Calculated properties

amorphous InGaZnO4 of low density (4.75 g/cm³), In atom (neighbours O at 2.05, 2.15 and 2.18 Å; nearest metal Zn at 2.98 Å; 2.11 Å from the defect) with the most spin in its sphere at an O vacancy holding one H (charge 0; as H on metal; the missing O was bonded to 2 In and 1 Zn; nearest metals In at 2.1 Å, Zn at 2.5 Å, In at 2.5 Å, Zn at 2.6 Å and Zn at 3.7 Å) / LAK on r2SCAN geometries (remark: a learned potential made the glass; this form is never the stable one in HSE06) / net s spin on the atom (in its PAW sphere) 0.239 electrons / net p spin on the atom (in its PAW sphere) 0.097 electrons / net d spin on the atom (in its PAW sphere) -0.011 electrons
one adsorbed Pd atom on an Rh(111) substrate / PBEsol (remark: the same calculation in r2SCAN+rVV10 missed its lab check on metal adatoms) / adsorption energy from the free atom (negative if bound) -3.717 eV
gaseous Pt(CH3CH2O)(CH3)(CO)2 / ωB97X-D3(BJ) / dipole moment 1.75 D
clean Si(001)-2×1, reaction PH2C(CH3)3(g) → PHC(CH3)3* + H* (dissociative adsorption) at neighbouring atoms of two dimers in one row (bare Si and bare Si), 2.36 nm² cell / RPBE//r2SCAN+rVV10 (remark: r2SCAN+rVV10 missed its lab check on barriers; the path was followed in a higher electronic state) / activation barrier (from the adsorbed state) 0.38 eV
MgZnO2 (Pmc21) with Ge on 3.12% of the Zn sites (6.6×10²⁰ cm⁻³), ordered alloy, periodic array of neutral dopants, at the undoped r2SCAN lattice, site symmetry m, no spin-orbit coupling / TASK on r2SCAN geometries (remark: not checked against measurements; another form is close in energy, and other methods may prefer it; one dopant per cell can't show mixed charge states) / number of free carriers per dopant in the host's bands 0.00
isolated Fe adatom on the bare TiC(100) surface / rev-vdW-DF2 (remark: the same calculation in r2SCAN+rVV10 missed its lab check on barriers) / hopping diffusion barrier in the easiest direction 0.284 eV
amorphous indium-gallium oxide (2:1 In:Ga), O atom (bonded to 2 In and 2 Ga; 3.94 Å from the defect) at interstitial H (charge -1; as H on metal; nearest metals In at 1.7 Å, Ga at 2.6 Å, In at 2.8 Å, In at 3.0 Å and In at 3.4 Å) / r2SCAN (remark: not checked against measurements; a learned potential made the glass; usually not the lowest form at this charge; includes a lasting rearrangement of the glass; without the cell's charged background, about 0.2 eV higher per unit of positive charge; with the core hole its sign may differ) / initial-state O 1s binding-energy shift (relative to its element's mean in the defect-free film) 0.05 eV / initial-state O 1s binding-energy shift (relative to the same atom without the defect) 0.06 eV
silylated SiO₂ (α-cristobalite, (101) face) with 2.4 –OSi(CH₃)₃ and 2.4 residual OH per nm², surface Si atom (bonded to O and 2 C, and to O of the adsorbate; 1.4 Å below the adsorbate-free surface's top heavy atom) beside reacted HCHO (turned into C2H5O (with CH3 from the slab, on Si)), coverage 0.61 per nm² / r2SCAN+rVV10 (remark: one of several forms of this termination; other products may be lower) / bond length Si-O 1.63 Å / shortest bond length Si-C 1.85 Å / longest bond length Si-C 1.86 Å / bond length Si-O (to the adsorbate) 1.66 Å